First-principles data

formula  case  theory  remark  energy of vacancy formation (uncorrected, N₂ reservoir at 0 K) [eV]  electrons transferred from defect to bottom-electrode atoms (Bader)  defect-induced change in total Bader electron population of the top electrode's host atoms
w-AlN(0001) capacitor (W(110) electrodes, shorted, V = 0)  8 cation planes thick, bcc W strained to fit the film, abrupt single-domain model, polarized from bottom to top, with one N vacancy in the layer of cation plane 3 from the bottom, one per 42 Å², neutral cell  r²SCAN+rVV10  not checked against measurements  5.91  0.37  0.06